Computed values

Formula; Symmetry; Case; Theory; Remark; Result
Mo3PtB4; Pmmm; -; PBEsol+DMFT; -; "max. long-lived d moment (PM state) 0.096 Bohr magnetons; largest unscreened (instantaneous) d-shell local moment 1.739 Bohr magnetons; quasiparticle mass enhancement factor m*/mb 1.088"
C40 TiSi2; -; -; PBEsol+DMFT; -; "max. long-lived d moment (PM state) 0.057 Bohr magnetons; largest unscreened (instantaneous) d-shell local moment 1.637 Bohr magnetons; quasiparticle mass enhancement factor m*/mb 1.095"
CuSrO6I; P-31c; -2% biaxial strain in the (0001) plane; PBEsol+DMFT; -; "max. long-lived d moment (PM state) 1.570 Bohr magnetons; largest unscreened (instantaneous) d-shell local moment 1.662 Bohr magnetons"
NiSr3As2O9; P-3m1; on the lattice of Sr3NiSb2O9; PBEsol+DMFT; -; "max. long-lived d moment (PM state) 1.871 Bohr magnetons; largest unscreened (instantaneous) d-shell local moment 1.906 Bohr magnetons"
cubic VN; -; at 4 GPa; PBEsol+DMFT; -; "max. long-lived d moment (PM state) 0.385 Bohr magnetons; largest unscreened (instantaneous) d-shell local moment 1.769 Bohr magnetons; quasiparticle mass enhancement factor m*/mb 1.539"
Mn3B4; Immm; -; PBEsol+DMFT; -; "max. long-lived d moment (PM state) 1.522 Bohr magnetons; largest unscreened (instantaneous) d-shell local moment 2.368 Bohr magnetons; quasiparticle mass enhancement factor m*/mb 3.970"
GaCuMn2; P4/mmm; -; PBEsol+DMFT; -; "max. long-lived d moment (PM state) 2.908 Bohr magnetons; largest unscreened (instantaneous) d-shell local moment 3.223 Bohr magnetons"
FeTl2Se2; Ibam; -; PBEsol+DMFT; not the ground state; "max. long-lived d moment (PM state) 3.721 Bohr magnetons; largest unscreened (instantaneous) d-shell local moment 3.773 Bohr magnetons"
TiZr2HfO8; C222; -1.5% biaxial strain in the (010) plane; PBEsol+DMFT; -; "max. long-lived d moment (PM state) 0.000 Bohr magnetons; largest unscreened (instantaneous) d-shell local moment 1.156 Bohr magnetons"
PdZn6Co; P4/mmm; at 5 GPa; PBEsol+DMFT; -; "max. long-lived d moment (PM state) 0.275 Bohr magnetons; largest unscreened (instantaneous) d-shell local moment 1.294 Bohr magnetons; quasiparticle mass enhancement factor m*/mb 1.289"
CoPdS2; P-6m2; -; PBEsol+DMFT; -; "max. long-lived d moment (PM state) 0.331 Bohr magnetons; largest unscreened (instantaneous) d-shell local moment 1.499 Bohr magnetons; quasiparticle mass enhancement factor m*/mb 1.380"
Nb2FeLaO7Br; P4/mmm; -; PBEsol+DMFT; -; "max. long-lived d moment (PM state) 3.812 Bohr magnetons; largest unscreened (instantaneous) d-shell local moment 3.842 Bohr magnetons"
VCrFe4; F-43m; -; PBEsol+DMFT; -; "max. long-lived d moment (PM state) 3.496 Bohr magnetons; largest unscreened (instantaneous) d-shell local moment 3.778 Bohr magnetons"
Pd3LaB; Pm-3m; -; PBEsol+DMFT; -; "max. long-lived d moment (PM state) 0.035 Bohr magnetons; largest unscreened (instantaneous) d-shell local moment 0.788 Bohr magnetons; quasiparticle mass enhancement factor m*/mb 1.022"
FeSeO; P21/c; at 20 GPa; PBEsol+DMFT; doubtful: the result may owe much to the strain of another method's geometry; max. long-lived d moment (PM state) 0.000 Bohr magnetons
Mo2SSeTe2; P3m1; -; PBEsol+DMFT; -; "max. long-lived d moment (PM state) 0.092 Bohr magnetons; largest unscreened (instantaneous) d-shell local moment 1.766 Bohr magnetons; quasiparticle mass enhancement factor m*/mb 1.077"
SrNiMnGe2; I-4m2; on the lattice of SrPdMnGe2; PBEsol+DMFT; -; "max. long-lived d moment (PM state) 2.763 Bohr magnetons; largest unscreened (instantaneous) d-shell local moment 3.129 Bohr magnetons"
NiCs2Br5; P4/mmm; -; PBEsol+DMFT; -; "max. long-lived d moment (PM state) 0.888 Bohr magnetons; largest unscreened (instantaneous) d-shell local moment 1.439 Bohr magnetons; quasiparticle mass enhancement factor m*/mb 2.854"
Fe3Pd2Co3; P3m1; -; PBEsol+DMFT; -; "max. long-lived d moment (PM state) 2.194 Bohr magnetons; largest unscreened (instantaneous) d-shell local moment 2.588 Bohr magnetons"
BaLaTi2O6; P4/mmm; at 5 GPa; PBEsol+DMFT; -; "max. long-lived d moment (PM state) 0.175 Bohr magnetons; largest unscreened (instantaneous) d-shell local moment 1.259 Bohr magnetons; quasiparticle mass enhancement factor m*/mb 1.357"
CrTaTi4C4; P3m1; -; PBEsol+DMFT; -; "max. long-lived d moment (PM state) 0.745 Bohr magnetons; largest unscreened (instantaneous) d-shell local moment 2.042 Bohr magnetons; quasiparticle mass enhancement factor m*/mb 1.426"
AlCoFe2Sc2; C2/m; +2% biaxial strain in the (100) plane, other dimensions held; PBEsol+DMFT; -; "max. long-lived d moment (PM state) 1.255 Bohr magnetons; largest unscreened (instantaneous) d-shell local moment 2.093 Bohr magnetons; quasiparticle mass enhancement factor m*/mb 2.564"
PdPtBi2O8; P2/m; +0.5% biaxial strain in the (100) plane; PBEsol+DMFT; -; "max. long-lived d moment (PM state) 0.240 Bohr magnetons; largest unscreened (instantaneous) d-shell local moment 1.147 Bohr magnetons; quasiparticle mass enhancement factor m*/mb 1.140"
PdMg2O3; Immm; +2.25% shear strain between [100] and [010]; PBEsol+DMFT; -; "max. long-lived d moment (PM state) 1.621 Bohr magnetons; largest unscreened (instantaneous) d-shell local moment 1.712 Bohr magnetons"